Calculated properties

PBE+D3(BJ) run on 1T-TaSe2, sheet, 3 layers thick finished: density of states within about 0.2 eV of the Fermi level = 0.507 states/eV per atom
DFT-r2SCAN run on ZrHfCN [#160] finished: density of states within about 0.2 eV of the Fermi level = 0.232 states/eV per atom, mean Fermi velocity = 8.811 10⁵ m/s